Computed values

Neutral Li in an interstitial position in CdGa4Bi4S (cadmium gallium bismuth sulfide) (Cm, no. 8) (30-atom simulation cell, with respect to the elemental phases) was studied in LDA (remark: doubtful: it includes the strain energy of another functional's geometry), where its E_form equals -0.72 eV.
A neutral La vacancy in La-Ag-Zn-Ga compound La2Ag4ZnGa3 (P-4m2, no. 115) (30-atom simulation cell, with respect to the elemental phases) was studied in PBEsol, where its E_form equals 3.80 eV.
A neutral Te vacancy (site 1 of 3) in a sheet of MoWSeTe3 (36-atom simulation cell, with respect to the elemental phases) was studied in PET-OMat-S (machine-learned potential), where its E_form equals 2.51 eV.
Within r2SCAN, a neutral Si vacancy (next to 6 Au and 3 Y) in YAuSi (yttrium gold silicide) (P31m, no. 157) (27-atom simulation cell, with respect to the elemental phases) is found to have an E_form of 0.71 eV.
A neutral Mg-on-Zn antisite defect (site 2 of 3) in ordered Mg0.5Zn0.5Se (Cm, no. 8) (24-atom simulation cell, with respect to the elemental phases) was studied in r²SCAN+D3(BJ)-ATM (remark: doubtful: it includes the strain energy of another functional's geometry), where its E_form equals -1.30 eV.
Within r2SCAN, a neutral Ta vacancy (site 2 of 2) in PtSnTa2Se8 (platinum tin tantalum selenide) (P3m1, no. 156) (36-atom simulation cell, with respect to the elemental phases) (remark: doubtful: it includes the strain energy of another functional's geometry) is found to have an E_form of 3.06 eV.
Within HSE06, a neutral Te vacancy in Na6OTe2 (P-3m1, no. 164) (27-atom simulation cell, with respect to the elemental phases) (remark: doubtful: it includes the strain energy of another functional's geometry) is found to have an E_form of 4.10 eV.
Within r2SCAN, a neutral Nb-on-W antisite defect in ordered Nb2W0.5Mo2.5 (P4/mmm, no. 123) (40-atom simulation cell, with respect to the elemental phases) is found to have an E_form of -0.21 eV.
Within PBEsol, a neutral O vacancy (site 2 of 3) in HfTiSi2O8 (C222) (48-atom cell, from the pure elements) (remark: doubtful: the cell isn't fully relaxed) is found to have an E_form of 5.75 eV.
Within PET-MAD-S 1.6 (machine-learned potential), a neutral Y vacancy in Y2AuZn7 (P-4m2) (30-atom cell, from the pure elements) (remark: doubtful: it relaxed to a cell whose proportions differ from the given one's by over 8%) is found to have an E_form of 3.78 eV.
Within SevenNet-0 (machine-learned potential), a neutral Al-on-Ni antisite defect in Ni-Cu-Al compound NiCu2Al (I-4m2, no. 119) (32-atom simulation cell, with respect to the elemental phases) is found to have an E_form of 0.08 eV.
Within SG4, a neutral native F interstitial in Fr2KAgF6 (francium potassium silver fluoride) (Fm-3m, no. 225) (30-atom simulation cell, with respect to the elemental phases) (remark: doubtful: it includes the strain energy of another functional's geometry) is found to have an E_form of 0.67 eV.
Within mBEEF, a neutral Te vacancy in Ti3Te2 (titanium telluride) (I4/mmm, no. 139) (in the titanium-rich limit, using a cell of 45 atoms) (remark: doubtful: it includes the strain energy of another functional's geometry) is found to have an E_form of 0.93 eV.
Within SevenNet-l3i5 (machine-learned potential), a neutral In-on-P antisite defect (site 2 of 5) in AlIn5P5Sb (P3m1, no. 156) (48-atom simulation cell, with respect to the elemental phases) is found to have an E_form of 2.01 eV.
A neutral P vacancy (next to 3 Al and 1 Ga) in Al2GaN2P (P1, no. 1) (24-atom simulation cell, with respect to the elemental phases) was studied in r2SCAN, where its E_form equals 2.30 eV.
Within vdW-DF3-opt2, a neutral Au vacancy in AuGaSe2 (gold gallium selenide) (Cc, no. 9) (32-atom simulation cell, with respect to the elemental phases) (remark: doubtful: it includes the strain energy of another functional's geometry) is found to have an E_form of 0.63 eV.
A neutral Mn-on-Fe antisite defect (next to 2 Mn and 6 Si) in MnFeSi (manganese iron silicide) (P3m1, no. 156) (36-atom simulation cell, with respect to the elemental phases) was studied in LDA (remark: not the ground state; doubtful: it includes the strain energy of another functional's geometry), where its E_form equals 0.62 eV.
Within PET-OMat-S (machine-learned potential), neutral B in an interstitial position in Nb-Co compound NbCo5 (F-43m, no. 216) (in the niobium-rich limit, using a cell of 24 atoms) is found to have an E_form of 0.03 eV.
A neutral Co vacancy in L21 Co2CrGe (32-atom simulation cell, with respect to the elemental phases) was studied in MACE-MPA-0 (machine-learned potential), where its E_form equals 0.32 eV.
A neutral Y vacancy (site 2 of 2) in MgY2HfO6 (magnesium yttrium hafnium oxide) (R3, no. 146) (40-atom simulation cell, with respect to the elemental phases) was studied in PBEsol, where its E_form equals 13.03 eV.
Within PET-OMAD-S (machine-learned potential), a neutral Zn vacancy (8-fold site) in Ba-Pt-Zn compound Ba2Pt3Zn6 (P31m, no. 157) (33-atom simulation cell, with respect to the elemental phases) is found to have an E_form of 0.78 eV.
Within PBEsol, a neutral Hf vacancy in MgHf2C (magnesium hafnium carbide) (P6_3/mmc, no. 194) (32-atom simulation cell, with respect to the elemental phases) is found to have an E_form of 4.46 eV.
Neutral C in an interstitial position in CaScSe2 (calcium scandium selenide) (P4/nmm, no. 129) (32-atom simulation cell, with respect to the elemental phases) was studied in PBEsol, where its E_form equals 2.47 eV.
Within r²SCAN+rVV10, a neutral S vacancy (site 2 of 3) in WMo3S6Se2 (Imm2) (24-atom cell, from the pure elements) is found to have an E_form of 3.36 eV.